Calculated properties

HISS gives a vacant O site with 2 N occupying 2 adjacent O sites, near the amorphous SiO₂/amorphous InGaZnO₄ interface (distance from interface 1 into the amorphous InGaZnO₄: 1.3 Å) (remark: one site in one model; the defect moves or rebonds away from this site; a nearby site is lower; a lower state of another sort isn't counted; includes a wider rearrangement of the stack; an unsure charge correction; the same calculation in HSE06 missed its lab check) a transition level above valence band of amorphous InGaZnO4 (+4/+3) of 1.98 eV.
TASK gives oxygen vacancy near the a-Al₂O₃/a-InGaZnO₄ interface (distance from interface 1 into the amorphous InGaZnO₄: 1.5 Å) (remark: one site in one model; a metastable level in HSE06; the glass itself may hold the carrier; a nearby site is lower; a lower state of another sort isn't counted; the carrier is trapped on other atoms nearby; a lower structure may be missing; the same calculation in HSE06 missed its lab check) a transition level above valence band of amorphous InGaZnO4 (+2/+1) of 1.92 eV.